Task: estimate the r²SCAN+rVV10 result for a freestanding (100)-oriented nonpolar Pbcn Hf0.5Zr0.5O2 thin film with a thickness of 6 cation layers (1 NH-for-O substitution(s) per 30 Å² surface cell on each side, layer-by-layer Hf/Zr ordering, indices of the 4.9 × 5.7 × 5.2 Å bulk cell) (remark: not checked against measurements; it may have no barrier to the lower form; only metastable).
Answer: γ_surf (mean of both faces, relative to the crystal and free NH3 and H2O at 0 K) 2.9 J/m2, energy with respect to the bulk monoclinic (P21/c) phase and isolated NH3 and H2O molecules at 0 K 1015.0 meV per cation and ΔE above the lowest-energy configuration found for the same film 61 meV per cation

Q: What does DD-RSH-CAM give for the point defect Si_O in wurtzite zinc monoxide (remark: the host's gap may be too wide)?
A: The trap depth E_c − E_t (4+/2+) is 0.89 eV.

Q: What does hybrid DFT (HSE06) give for polar orthorhombic (Pca21) Hf0.5Zr0.5O2 with Sc on 12.5% of the cation sites and W on 6.25% of the cation sites (stress-free, one quasi-random Hf13Zr13Sc4W2O64 cell)?
A: The orientationally averaged static dielectric constant, clamped cell is 24.4, the static dielectric constant along the long a axis at fixed strain is 20.0, the strain-clamped static dielectric constant ε_bb is 26.9 and the low-frequency dielectric constant along [001], the polar axis, at constant strain is 26.2.

Task: estimate the transition-state theory with Eckart tunneling on ωB97M-V//ωB97X-D3(BJ) result for the vapor-phase protolysis Ir(hfac)(CO)2 + N2H4 -> Ir(NH2NH)(CO)2 + Hhfac (Hhfac: hexafluoroacetylacetone (enol), hfac: hexafluoroacetylacetonate) (remark: this method missed its lab check on rates).
Answer: base-10 logarithm of the limiting high-pressure rate constant k_∞ in cm³ molecule⁻¹ s⁻¹ at 100 °C -21.6, base-10 logarithm of the limiting high-pressure rate constant k_∞ in cm³ molecule⁻¹ s⁻¹ at 200 °C -20.2, base-10 logarithm of the limiting high-pressure rate constant k_∞ in cm³ molecule⁻¹ s⁻¹ at 300 °C -19.3 and base-10 logarithm of the limiting high-pressure rate constant k_∞ in cm³ molecule⁻¹ s⁻¹ at 400 °C -18.6